DFT results

Formula & Case & Functional & Remark & Result \\
\hline
reaction CH$_3$CH$_2$I* → CH$_3$CHI* + H* on Ru(0001) precovered with 1.3 hfac per nm² & 1.59 nm² cell, hfac: hexafluoroacetylacetonate & harmonic transition-state theory on rev-vdW-DF2 & this method missed its lab check on clean surfaces' barriers; only an estimate, as no saddle converged; further bonds break past the saddle & log₁₀ of the forward rate constant k$_f$ (s⁻¹) at 200 °C 7.3; log₁₀ of the forward rate constant k$_f$ (s⁻¹) at 300 °C 8.2; log₁₀ of the forward rate constant k$_f$ (s⁻¹) at 400 °C 8.8; log10(k$_{rev}$/s⁻¹) at 300 °C, per site at unit coverages 5.9 \\
CH$_3$F* dissociation to CH$_3$* + F* on the CoSi$_2$(110) surface exposing both Co and Si & - & harmonic transition-state theory on RPBE//rev-vdW-DF2 & - & log₁₀ of the forward rate constant k$_f$ (s⁻¹) at 200 °C 2.7; log₁₀ of the forward rate constant k$_f$ (s⁻¹) at 300 °C 4.4; log₁₀ of the forward rate constant k$_f$ (s⁻¹) at 400 °C 5.7; log10(k$_{rev}$/s⁻¹) at 300 °C, per site at unit coverages -9.0; reactive sticking coefficient at 300 °C (log10) -10.9 \\